1. Ta diffusion in the Σ9 symmetric tilt grain boundary of fcc Cu with (221) boundary plane and [1-10] tilt axis: GGA-PBEsol (remark: the same calculation in r2SCAN missed its lab check) E_segr vs the solute in its ground-state site in bulk Cu (<0 = bound) -0.32 eV